Calculated properties

## Cu2O [Pn-3m], (311) slab, 7.6 Å film
r²SCAN results
surface energy σ: 1.30 J m⁻²

## Ge2La3PdSn3 [P-62m], (10-10) slab, 6.6 Å film
HSE06 results
remark: doubtful: it includes the strain energy of another functional's geometry
surface energy σ: 0.67 J m⁻²

## Au3Pt [R-3m], (11-20) slab, 8.5 Å film
LDA results
remark: doubtful: it includes the strain energy of another functional's geometry
surface energy σ: 1.94 J m⁻²

## Ni2AgCuIn8 [P422], (110) surface, 4.6 Å film
HSE06 results
remark: doubtful: it includes the strain energy of another functional's geometry
surface energy σ: 0.66 J m⁻²

## Sr2AgAl [P21/m], (010) surface, 9.3 Å film
PET-OMat-S (machine-learned potential) results
surface energy σ: 0.52 J m⁻²

## CoCuInNb [F-43m], (110) slab, 10.8 Å film
r²SCAN results
surface energy σ: 1.84 J m⁻²

## CdSnYb [P-62m], (10-10) slab, 12.9 Å film
PBEsol results
surface energy σ: 0.98 J m⁻²

## AuCaGa [Imm2], (100) slab, 4.5 Å film
r²SCAN results
surface energy σ: 0.99 J m⁻²

## CoSc2Si2 [P4/mbm], (100) slab, 12.2 Å film
r2SCAN-L results
remark: doubtful: it includes the strain energy of another functional's geometry
surface energy σ: 1.77 J m⁻²

## NbMoGe4 [C2/m], (110) surface, 9.3 Å film
HSE03 results
remark: doubtful: it includes the strain energy of another functional's geometry
surface energy σ: 1.78 J m⁻²

## Ag5Au6In [Immm], (001) slab, 6.1 Å film
AM05 results
remark: doubtful: it includes the strain energy of another functional's geometry
surface energy σ: 1.34 J m⁻²

## Al2NbNiRu2 [Amm2], (010) slab, 8.4 Å film
LDA results
remark: doubtful: it includes the strain energy of another functional's geometry
surface energy σ: 2.32 J m⁻²

## CuSn4 [P4/nbm], (100) slab, 6.3 Å film
HSE06 results
remark: doubtful: it includes the strain energy of another functional's geometry
surface energy σ: 0.29 J m⁻²

## GaNi2Ti [P4/mmm], (110) slab, 8.5 Å film
PET-OMat-S (machine-learned potential) results
surface energy σ: 1.26 J m⁻²

## AtFr [Pm-3m], (110) slab, 6.6 Å film
r²SCAN results
surface energy σ: 0.12 J m⁻²

## Sc3Pd2Ni [P-3m1], (10-10) surface, 3.9 Å film
r²SCAN results
surface energy σ: 1.48 J m⁻²

## MnNi5Pt6 [P2/m], (001) slab, 12.9 Å film
r²SCAN results
remark: doubtful: it includes the strain energy of another functional's geometry
surface energy σ: 1.69 J m⁻²

## CdGa2HfO6 [P-3m1], (11-20) slab, 5.1 Å film
r²SCAN results
surface energy σ: 1.04 J m⁻²

## Ga4Mg2Y [C2/c], (001) slab, 8.6 Å film
HSE06 results
remark: doubtful: it includes the strain energy of another functional's geometry
surface energy σ: 0.94 J m⁻²

## AgAl3 [Pmmn], (001) slab, 11.1 Å film
PBEsol results
surface energy σ: 1.09 J m⁻²

## S2TeZn3 [P3m1], (11-20) slab, 4.0 Å film
optB88-vdW results
remark: doubtful: it includes the strain energy of another functional's geometry
surface energy σ: 0.41 J m⁻²

## N2Zr3 [Immm], (100) slab, 9.8 Å film
HSE06 results
remark: doubtful: it includes the strain energy of another functional's geometry
surface energy σ: 2.68 J m⁻²

## Cu2PuSi2 [I4/mmm], (100) slab, 3.9 Å film
PBEsol results
remark: not the ground state
surface energy σ: 1.79 J m⁻²

## LaRu2Si2N [I4/mmm], (100) surface, 8.1 Å film
SCAN+rVV10 results
remark: doubtful: it includes the strain energy of another functional's geometry
surface energy σ: 2.26 J m⁻²